PBE gives barium hexafluoroplatinate in R-3, no. 148 (remark: doubtful) a m$_{e}$* of 2.51 mₑ. SCAN predicts that the calcium lead titanium oxide CaPbTi$_{2}$O$_{6}$ in I-42m, no. 121 (remark: doubtful) has a m$_{e}$* of 0.89 mₑ.